HISS predicts that a neutral vacant tin site (Va_{Sn}) (site 2 of 3) in MgLa₂Sn₈ [#123] (33-atom host supercell) has an electronic DOS in a window of about ±0.4 eV centered on the Fermi energy of 0.440 states/eV per atom.
r2SCAN+D3(BJ) predicts that calcium replacing tin (Ca_{Sn}) in cadmium orthostannate [#55] (1 out of 4) has a total spin moment per cell of 2 Bohr magnetons and a max. atomic spin moment m_s of 0.244 Bohr magnetons.
HSE06 predicts that MoTlO₄ [#65] has a max. atomic spin moment m_s of 0.908 Bohr magnetons.
SOGGA gives a neutral vacant gallium site (Va_{Ga}) (site 2 of 2) in CdGa₂Se₂Te₂ [#1] (35-atom host supercell) a calculated energy of the lowest unoccupied state relative to the highest occupied state of 0.070 eV.
PET-MAD-S 1.6 (machine-learned potential) predicts that a neutral vacant aluminum site (Va_{Al}) (next to 2 P and 2 Sb) in ordered AlP₀.₂Sb₀.₈ [#44] (70 atoms per supercell, pure elements as reference) has a defect formation enthalpy ΔH_f of 2.70 eV.
PBEsol gives the (111) surface of Ni8N [Fm-3m] (4.1 Å film) an electronic DOS in a window of about ±0.2 eV centered on the Fermi energy of 1.707 states/eV per atom.
r2SCAN gives CoPtAl₂ [#4] an average nearest-neighbor distance around Pt (CN = 7) of 2.567 angstrom and an average nearest-neighbor distance around Co (CN = 7) of 2.534 angstrom.
HSE06 gives the (100) surface of TiRuSi [Pnma] (12.1 Å film) a work function φ of 4.58 eV.
TASK predicts that Ag5Cu [Amm2] has an electronic DOS in a window of about ±0.4 eV centered on the Fermi energy of 0.253 states/eV per atom.
HSE06 gives the (112̄0) RbScGeBr₆ surface [#149] (film thickness 3.5 Å) an ionization potential (IP) of 6.78 eV.
LDA predicts that Zr5CoPb3 [P63/mcm] has an electronic DOS in a window of about ±0.4 eV centered on the Fermi energy of 0.905 states/eV per atom.
vdW-DF2 gives the (100) Sc₃CAs surface [#63] (film thickness 3.5 Å) an electronic DOS in a window of about ±0.2 eV centered on the Fermi energy of 1.253 states/eV per atom.
r2SCAN+SOC predicts that a neutral vacant bromine site (Va_{Br}) in Tl₆SBr₄ [#128] (44 atoms per supercell, pure elements as reference) (remark: doubtful: it includes the strain energy of another functional's geometry) has a defect formation enthalpy ΔH_f of 3.19 eV.
r2SCAN+SOC gives cadmium replacing bismuth (Cd_{Bi}) in Zr₆BiSb [#200] (1 out of 4) an electronic DOS in a window of about ±0.4 eV centered on the Fermi energy of 1.217 states/eV per atom.
HSE06 predicts that Ti8Co6PdPt [P2/m] (remark: doubtful: it includes the strain energy of another functional's geometry) has a formation energy of -0.57 eV per atom.
r2SCAN predicts that Ga substituting for Hg in CsLiHgSe2 [Cmme] (1 in 6) has a calculated largest E_g near the Fermi energy of 1.468 eV and a calculated energy of the lowest unoccupied state relative to the highest occupied state of 0.000 eV.